DFT results

| formula | case | method | remark | shortest bond length Ti-N [Å] | longest bond length Ti-N [Å] | bond length Ti-F (to the adsorbate) [Å] |
|---|---|---|---|---|---|---|
| TiN(100) (clean surface) | surface Ti atom (bonded to 5 N, and to F of the adsorbate; 0.1 Å below the adsorbate-free surface's top heavy atom; one of 4 alike) beside the adsorbed product of the step WF5* → WF4* + F* (earlier: WF6 dissociates at its bond to F), adsorption density 0.86 nm⁻² | r2SCAN+rVV10 | the product may have lower forms | 2.02 | 2.17 | 2.06 |